First-principles data

rhombohedral potassium zinc phosphide (KZn4P3) (R-3m) by r2SCAN meta-GGA => magnetic moment 0.0 μB per atom
Na4TiS4 (Pnma) by r2SCAN+rVV10 => magnetic moment 0.0 μB per atom
rhombohedral ScSbO3 (R3m) by r2SCAN meta-GGA => magnetic moment 0.0 μB per atom
rhombohedral K2Hf(BO3)2 (R-3m) by r2SCAN meta-GGA => magnetic moment 0.0 μB per atom
cubic lithium scandium fluoride (Li4ScF7) (F-43m) by r2SCAN meta-GGA => magnetic moment 0.0 μB per atom
tetragonal Rb2AsCl5 (I4mm) by r2SCAN+rVV10 => magnetic moment 0.0 μB per atom
monoclinic aluminum tin fluoride (AlSnF5) (P21) by r2SCAN meta-GGA => magnetic moment 0.0 μB per atom
Sc3MgZr4Pt8 (Pm-3m) by DFT (PBEsol) => magnetic moment 0.0 μB per atom
rhombohedral calcium indium phosphide (CaIn2P2) (R-3m) by r2SCAN meta-GGA => magnetic moment 0.0 μB per atom
monoclinic praseodymium scandium rhodium oxide (Pr4Sc5Rh7O24) (P21) by r2SCAN meta-GGA (remark: 4f moments left out) => magnetic moment 0.0 μB per atom
orthorhombic cadmium iodide (CdI3) (Pmmn) by r2SCAN+rVV10 => magnetic moment 0.0 μB per atom
MoTe2 (R3m) by HSE06+D3 => magnetic moment 0.0 μB per atom